Computed values

Task: estimate the binary-encounter-Bethe (BEB) theory on Hartree-Fock orbitals with an ωB97M-V threshold result for gaseous Ba(OH)2 (name: dihydroxobarium) (remark: not checked against measurements; too low, as an outer core shell is left out).
Answer: total cross section for ionization by electron impact at 70 eV 8.20 Å², total cross section for ionization by electron impact at 100 eV 7.99 Å², total cross section for ionization by electron impact at 200 eV 6.42 Å², total cross section for ionization by electron impact at 500 eV 3.82 Å² and total cross section for ionization by electron impact at 1000 eV 2.33 Å²

Task: estimate the binary-encounter-Bethe (BEB) theory on Hartree-Fock orbitals with an ωB97M-V threshold result for gaseous Si(nPr)Cl2 (name: dichloro(propyl)silicon) (remark: not checked against measurements).
Answer: total cross section for ionization by electron impact at 70 eV 16.9 Å², total cross section for ionization by electron impact at 100 eV 16.3 Å², total cross section for ionization by electron impact at 200 eV 12.7 Å², total cross section for ionization by electron impact at 500 eV 7.28 Å² and total cross section for ionization by electron impact at 1000 eV 4.37 Å²

Task: estimate the binary-encounter-Bethe (BEB) theory on Hartree-Fock orbitals with an ωB97M-V threshold result for gaseous Si(NH2)(OMe) (name: amido(methoxo)silicon) (remark: not checked against measurements).
Answer: total cross section for ionization by electron impact at 70 eV 9.89 Å², total cross section for ionization by electron impact at 100 eV 9.66 Å², total cross section for ionization by electron impact at 200 eV 7.71 Å², total cross section for ionization by electron impact at 500 eV 4.55 Å² and total cross section for ionization by electron impact at 1000 eV 2.76 Å²

Q: What does binary-encounter-Bethe (BEB) theory on Hartree-Fock orbitals with an ωB97M-V threshold give for gaseous Hf(OEt)4 (name: tetraethoxohafnium) (remark: not checked against measurements; Hartree-Fock's electronic state may differ from DFT's)?
A: The total cross section for ionization by electron impact at 70 eV is 30.8 Å², the total cross section for ionization by electron impact at 100 eV is 30.7 Å², the total cross section for ionization by electron impact at 200 eV is 25.2 Å², the total cross section for ionization by electron impact at 500 eV is 15.1 Å² and the total cross section for ionization by electron impact at 1000 eV is 9.27 Å².

Task: estimate the binary-encounter-Bethe (BEB) theory on Hartree-Fock orbitals with an ωB97M-V threshold result for gaseous As(SH)3 (name: tris(sulfanyl)arsine) (remark: not checked against measurements).
Answer: total cross section for ionization by electron impact at 70 eV 15.5 Å², total cross section for ionization by electron impact at 100 eV 14.4 Å², total cross section for ionization by electron impact at 200 eV 10.7 Å², total cross section for ionization by electron impact at 500 eV 5.93 Å² and total cross section for ionization by electron impact at 1000 eV 3.51 Å²

Task: estimate the binary-encounter-Bethe (BEB) theory on Hartree-Fock orbitals with an ωB97M-V threshold result for gaseous Ga(tBu)3 (name: tris(tert-butyl)gallium) (remark: not checked against measurements).
Answer: total cross section for ionization by electron impact at 70 eV 35.4 Å², total cross section for ionization by electron impact at 100 eV 34.5 Å², total cross section for ionization by electron impact at 200 eV 27.4 Å², total cross section for ionization by electron impact at 500 eV 16.2 Å² and total cross section for ionization by electron impact at 1000 eV 9.85 Å²

Task: estimate the binary-encounter-Bethe (BEB) theory on Hartree-Fock orbitals with an ωB97M-V threshold result for gaseous GaMeI2 (name: diiodo(methyl)gallium) (remark: not checked against measurements).
Answer: total cross section for ionization by electron impact at 70 eV 15.8 Å², total cross section for ionization by electron impact at 100 eV 14.7 Å², total cross section for ionization by electron impact at 200 eV 11.1 Å², total cross section for ionization by electron impact at 500 eV 6.35 Å² and total cross section for ionization by electron impact at 1000 eV 3.86 Å²

Q: What does binary-encounter-Bethe (BEB) theory on Hartree-Fock orbitals with an ωB97M-V threshold give for gaseous Zr(SiH3)(OMe)3 (name: trimethoxo(silyl)zirconium) (remark: not checked against measurements; Hartree-Fock's electronic state may differ from DFT's)?
A: The total cross section for ionization by electron impact at 70 eV is 21.0 Å², the total cross section for ionization by electron impact at 100 eV is 20.7 Å², the total cross section for ionization by electron impact at 200 eV is 16.7 Å², the total cross section for ionization by electron impact at 500 eV is 9.94 Å² and the total cross section for ionization by electron impact at 1000 eV is 6.06 Å².